PBE0@PBE gives ZnTe (zinc telluride) [P6<sub>3</sub>mc] a calculated smallest direct gap of 2.962 eV. As measured, ZnTe (zincblende, F-43m) has a band gap of 2.28 eV (300 K).
HSE06@PBE gives W<sub>4</sub>S<sub>5</sub>Se<sub>3</sub> [P3m1] a calculated smallest direct gap of 1.802 eV.